Calculated properties

hafnium beryllium germanide Hf6BeGe2 (P-62m), partner: sapphire(0001) by r2SCAN+rVV10 -> adhesion energy per unit area on α-Al2O3(0001) calculated with r2SCAN+rVV10 2.22 J/m^2, wetting ratio on sapphire(0001) (r2SCAN+rVV10) 0.49
hafnium phosphide Hf3P (Cmcm), partner: sapphire(0001), face: (0 1 0) by r2SCAN+rVV10 -> adhesion energy per unit area on α-Al2O3(0001) calculated with r2SCAN+rVV10 1.97 J/m^2, wetting ratio on sapphire(0001) (r2SCAN+rVV10) 0.44, DFT (r2SCAN+rVV10) interface energy on (0001) sapphire 2.42 J/m^2